PBE0-1/3 run on Li4Si2TeSe4S (space group Cm, #8) (remark: doubtful: it includes the strain energy of another functional's geometry) finished: mixing energy relative to Li2SiSe2S and Li2SiTeSe2 in the Cmc21 structure = 11.56 meV per atom